Q: What does HSE06 on r²SCAN geometries give for an O atom (neighbours In at 2.11 Å (which has 4 O), In at 2.14 Å (4 O), In at 2.20 Å (5 O), In at 2.32 Å (6 O); 3.58 Å from the defect) at an O vacancy holding one H (charge 0; as H on metal; the missing O was bonded to 2 In and 1 Zn; nearest metals In at 1.8 Å, In at 1.9 Å, Zn at 2.2 Å, Zn at 2.5 Å and In at 3.5 Å) in amorphous InGaZnO4 of low density (5.24 g/cm³) (remark: a learned potential made the glass; this form is never the stable one in HSE06)?
A: The s-orbital spin population in the atom's PAW sphere is 0.005 electrons and the atomic p spin population (PAW sphere) is 0.041 electrons.